O₂S in Aea2 by r²SCAN → harmonic average of the effective mass of holes over crystal directions 2.145 m₀
Ba₃Nb₂O₉Ti in P3̄m1, P = 5 GPa by r²SCAN → unit cell dimension a 5.701 angstrom, c-axis length 6.986 angstrom, crystal density 6.667 g/cm^3, average nearest-neighbor distance ⟨dNN⟩ 2.179 angstrom, minimum distance from O to its nearest neighbors 2.005 angstrom, longest O–neighbour distance in the first coordination sphere 2.035 angstrom